GFN1-xTB (tight binding) run on trigonal Al₂GaP₂As (No. 156), +2% axial strain along [112̄0] at fixed cross-section finished: energy relative to the unstrained cell = 3.125 meV/atom, uniaxial stress, positive in tension = 2.236 GPa
MACE-MPA-0 (machine-learned potential) run on Sn3GeSi2N8 (Pm), -1% biaxial strain in the (100) plane finished: energy relative to the unstrained cell = 1.736 meV/atom, mean in-plane stress, positive in tension = -1.999 GPa
Stillinger-Weber (force field) run on rhombohedral CdHgS₂ (No. 160), +0.5% [112̄0] uniaxial strain finished: energy relative to the unstrained cell = 0.175 meV/atom, uniaxial stress, positive in tension = 0.436 GPa
PET-OMat-S (machine-learned potential) run on monoclinic GaB₄P₅ (No. 8), +1.2% biaxial strain parallel to (001) finished: energy relative to the unstrained cell = 3.452 meV/atom, mean in-plane stress, positive in tension = 3.424 GPa
revPBE+D3(BJ) run on SnGeSSe3 (P3m1), -1% uniaxial strain along [1-100] (remark: doubtful: it relaxed to a cell whose proportions differ from the given one's by over 8%) finished: energy relative to the unstrained cell = 0.559 meV/atom, uniaxial stress, positive in tension = -0.847 GPa
MACE-MPA-0 (machine-learned potential) run on orthorhombic InS (No. 58), under +3% shear between [100] and [001] (remark: doubtful: it relaxed to a cell whose proportions differ from the given one's by over 8%) finished: energy relative to the unstrained cell = 0.847 meV/atom, shear stress = 0.364 GPa
DFT-PBE run on Na2O (Fm-3m), +0.8% biaxial strain in the (110) plane finished: energy relative to the unstrained cell = 0.576 meV/atom, mean in-plane stress, positive in tension = 0.767 GPa
r2SCAN+D3(BJ) run on triclinic Sb₄Se₃Te₃ (No. 2), +2% biaxial strain parallel to (001) finished: energy relative to the unstrained cell = 5.798 meV/atom, mean in-plane stress, positive in tension = 1.545 GPa